Compound, Space group, System, Functional, Remark, Result, experiment
AsMn₂Pd₉, No. 123, -, r²SCAN with spin–orbit coupling, -, "orbital moments (spins along c, Mn) 0.013 μB; orbital moments (spins along a, Mn) 0.013 μB", -
NaO₃P, No. 2, absolute temperature 300 K, r2SCAN, -, lattice thermal conductivity (a) 3.3 W/(m K); lattice thermal conductivity (b) 1.4 W/(m K); lattice thermal conductivity (c) 1.3 W/(m K), -
AlPtZr₄, No. 97, -, r2SCAN, -, field gradient Vzz (Pt) -4.38 ×10²¹ V/m²; field gradient's asymmetry (Pt) 0.00, -
AuGa₄Sr, No. 63, 197Au nuclear gamma resonance (NGR) spectrum, r2SCAN, -, quadrupole splitting (Au) 0.34 mm/s; field gradient Vzz (Au) 3.17 ×10²¹ V/m²; field gradient's asymmetry (Au) 0.15, -
orthorhombic InLaO₃, No. 62, "cobalt at the indium position (Co_In), in the growth environment that most promotes this defect", r²SCAN with HSE06 band edges, -, formation energy with Fermi level at valence band top (charge +2) -1.60 eV, -
CrPdSe₄, No. 12, -, r²SCAN with spin–orbit coupling, -, magnetic anisotropy constant 0.87 MJ/m³; magnetic anisotropy energy 0.66 meV per magnetic atom, -
AuCdFrS₂, No. 67, -, r²SCAN+rVV10, -, quadrupole coupling size (Au) 707 MHz; highest NQR line (Au) 363 MHz, -
AuC₂N₇Sr₆, No. 18, -, r2SCAN, -, field gradient Vzz (Au) -69.4 ×10²¹ V/m²; field gradient's asymmetry (Au) 0.01; quadrupole coupling size (Au) 918 MHz; highest NQR line (Au) 459 MHz; field gradient Vzz (C) -4.43 ×10²¹ V/m², -
FeGaMn, No. 62, -, r²SCAN with spin–orbit coupling, -, "orbital moments (spins along a, Mn) 0.013 μB; orbital moments (spins along a, Fe) 0.054 μB; orbital moments (spins along c, Mn) 0.009 μB; orbital moments (spins along c, Fe) 0.053 μB", -
Ba₄MnO₁₂Sb₃, No. 229, absolute temperature 600 K, r²SCAN+U, -, frequency below which heat is carried (50%) 59 cm-1; frequency below which heat is carried (90%) 237 cm-1, -
CaNb₂O₄, No. 57, -, r2SCAN, -, electron polaron mass 1.4 m_e, -
Ba₂O₆SnTi, No. 225, iron at the tin position (Fe_Sn), r²SCAN with HSE06 band edges, further charges may be stable, emission width at 300 K (electron capture at charge 0) 0.74 eV, -
β-B₂O₃, -, "carbon at the oxygen position (C_O), 8b site (0.21, 0.13, 0.35)", r²SCAN with HSE06 band edges, further charges may be stable, transition level above valence band (+4/0) 1.46 eV; transition level below conduction band (+4/0) 9.18 eV, -
Cl₁₂FeSc₇, No. 148, -, r²SCAN shifted to the HSE06 gap, -, onset of direct absorption at 10 per μm 2.12 eV, -
CuHf₂LaN₄, No. 63, "hafnium-on-copper antisite (Hf_Cu), in equilibrium with the competing phases the host would decompose into", r²SCAN with HSE06 band edges, further charges may be stable, formation energy with Fermi level at valence band top (charge +3) 0.85 eV, -
FeHfPt₂, No. 139, -, r²SCAN with spin–orbit coupling, -, "orbital moments (spins along c, Pt) 0.028 μB; orbital moments (spins along a, Hf) -0.017 μB; orbital moments (spins along a, Fe) 0.046 μB", -
AgBaInPt, No. 160, -, r2SCAN, -, field gradient Vzz (Pt) 24.5 ×10²¹ V/m²; field gradient's asymmetry (Pt) 0.00, -
K₃NaSi₄, No. 14, -, r2SCAN, -, electron polaron mass 1.1 m_e, -
AlAu₂U, No. 62, 197Au nuclear gamma resonance (NGR) spectrum, r2SCAN, -, quadrupole splitting (Au) -1.68 mm/s; field gradient Vzz (Au) -15.4 ×10²¹ V/m²; field gradient's asymmetry (Au) 0.40, -
B₆O₁₃Zn₄, No. 217, "germanium at the boron position (Ge_B), in the growth environment that most promotes this defect", r²SCAN with HSE06 band edges, -, formation energy with Fermi level in mid gap 0.84 eV, -
PrScO₃(101) [Pnma]/ZnSb(100) [Pbca] heterointerface, -, -, r²SCAN+rVV10 with HSE06 band edges, 4f levels left out, valence offset (film less substrate) -2.42 eV; conduction offset (film less substrate) 3.07 eV, -
Cu₂SSe₃SnZn, No. 8, -, GW (G0W0 from HSE06), -, calculated band gap 1.00 eV, "Cu2ZnSn(S0.25Se0.75)4 (alloy, kesterite, I-4): optical gap 1.1 eV (film, solar cell absorber, S/(S+Se) ratio by EDS, external quantum efficiency)"
Al₃InSb₄, No. 215, interstitial hydrogen atom (Hᵢ), DD-RSH-CAM, -, transition level above valence band (+1/-1) 0.65 eV; transition level below conduction band (+1/-1) 0.89 eV, -
19H-CSi, -, -, r2SCAN, signs depend on the cell's orientation, ions' part of the Pockels coefficient (r51) -0.24 pm/V, -
La2PtCu3Sn4, P-4m2, -, r2SCAN, -, field gradient Vzz (La) 2.00 ×10²¹ V/m²; field gradient Vzz (Pt) -6.14 ×10²¹ V/m²; field gradient's asymmetry (Pt) 0.00, -
Rh(001)–LiTaO₃(112̄0) (lithium niobate type) interface, -, -, r²SCAN+rVV10 with HSE06 band edges, -, electron barrier 1.92 eV, -
Nb₂O₁₁Sr₆, No. 1, -, r2SCAN, -, electron polaron mass 4.9 m_e, -
In₂O₆Te, No. 150, "carbon at the oxygen position (C_O), 6g site at (0.09, 0.21, 0.22), under growth conditions most favorable to the defect", r²SCAN with HSE06 band edges, further charges may be stable, formation energy with Fermi level at valence band top (charge +2) -0.27 eV; formation energy with Fermi level at valence band top (charge +1) 2.53 eV, -
FeMn₂Sn, No. 44, -, r²SCAN with spin–orbit coupling, -, magnetic anisotropy constant 0.27 MJ/m³; magnetic anisotropy energy 0.035 meV per magnetic atom, -
AuPd₂Te₃, No. 164, -, r2SCAN, -, field gradient Vzz (Au) -4.88 ×10²¹ V/m²; field gradient's asymmetry (Au) 0.00; quadrupole coupling size (Au) 64.5 MHz; highest NQR line (Au) 32.3 MHz, -
Cu2CdSnTe4, I-42m, "neutral Sn vacancy, Sn-rich", r²SCAN+rVV10, "ends as Cu on Sn's site, 4.4 Å from a vacancy of Cu", formation energy 1.38 eV, -
DyNbO4, I41/a, interstitial Nb, r²SCAN with HSE06 band edges, 4f levels left out, transition level above valence band (+1/0) 4.36 eV; transition level below conduction band (+1/0) 1.09 eV; transition level above valence band (0/-1) 4.64 eV; transition level below conduction band (0/-1) 0.81 eV, -